{"formula": "AlN", "case": "Si atom occupying an Al lattice site, charge 0, spin 1/2, about Cs symmetry, nucleus: Si with 4 N at 1.80 to 1.89 Å, part of the defect and with the most spin", "xc": "r2SCAN on HSE06 geometries", "remark": "this charge is never the stable one", "Voronoi spin population of the atom [electrons]": 0.226}